DFT results

crystal  space group  system  method  remark  result
(010) As1 P1 Ta2 surface  Imm2  t_film = 8.6 Å  DFT (PBE)  -  mean nearest-neighbour distance 2.535 Å; film thickness t from the outermost nuclear positions 7.103 Å; minimum distance between any two atoms 2.459 Å
BaGaGeH  Cm  La substituting for Ba, under +4.5% of biaxial strain in the (11-20) plane, 11.1% La  DFT (PBE)  -  lattice parameter a 7.917 Å; length of lattice vector b 4.294 Å; c 5.465 Å; average distance from the impurity site to the 3 nearest atoms 2.405 Å; volume change per atom -0.450 %
Ge2BiSbTe5  Cm  -  HSE06 hybrid DFT  doubtful: the cell's symmetry or starting geometry may have kept it from a lower structure  computed VBM–CBM gap 0.38 eV
Al1 As1 Bi1 Ga1  R3m  -  PBE+D3  -  density of states within about 0.4 eV of the Fermi energy 0.085 states/eV per atom
S1 Se1 Sn1  P6_3mc  nanosheet, 4-layer-thick film  r2SCAN+D3(BJ)  doubtful  ionisation energy 6.68 eV
Mo1 Se3 Te1 W1  C2/m  nanosheet, 2-layer-thick film  HSE06 hybrid DFT  -  computed Eg^dir 1.690 eV
(001) NaCl-type scandium antimonide surface  -  t_film = 5.9 Å  PW91  doubtful: it includes the strain energy of another functional's geometry  surface energy 0.51 J/m²
C2 Nb1 Ta3  P2/m  -  r2SCAN meta-GGA  -  density of states within about 0.4 eV of the Fermi energy 0.271 states/eV per atom